Calculated properties

gas-phase oxidative addition RhCp(CO) + H2O → RhHCp(OH)(CO) | transition-state theory with Eckart tunneling on r²SCAN-D4//ωB97X-D3(BJ) (remark: the same calculation in ωB97M-V missed its lab check on rates; may be far slower at low pressure) | log10(k∞/cm³ molecule⁻¹ s⁻¹) at 100 °C: -12.1 | log10(k∞/cm³ molecule⁻¹ s⁻¹) at 200 °C: -12.5 | log10(k∞/cm³ molecule⁻¹ s⁻¹) at 300 °C: -12.6 | log10(k∞/cm³ molecule⁻¹ s⁻¹) at 400 °C: -12.7
adsorbed HCl on clean TiN(100), coverage 0.86 per nm², reacted: split into Cl (on Ti) and H (on Ti), 1 Cl-H bond opened | rev-vdW-DF2 (remark: the same calculation in r2SCAN+rVV10 missed its lab check) | E_ads for reactive adsorption from the gas phase (negative if exothermic): -1.34 eV
gas-phase reaction [Mg(nPr)2]2 → 2 Mg(nPr)2 | PBE0-D3(BJ) (remark: not checked against measurements) | ΔH_298K of dissociation: 124.3 kJ/mol | ΔrS(298 K, 1 bar): 201 J/(mol K)
gaseous Cr(CO)3⁻, sextet, anion of: tricarbonylchromium | r²SCAN-D4//ωB97X-D3(BJ) (remark: the quartet is spin-contaminated, so the true gap may differ much; a ground state's spin is unsure) | electronic spin-state splitting E_quartet − E_sextet: 0.14 eV